Simulation summary

Crystal, Symmetry, Theory, Result
MgIn2GeN4, "I-42m, No. 121", "HSE06 with spin-orbit coupling where it matters, at 300 K", density-of-states mass of the electrons in HSE06 0.17 mₑ
1L-WSe2/1L-PtSe2, -, r2SCAN+rVV10 with HSE06 band edges, electron barrier from the lower sheet into the upper 0.523 eV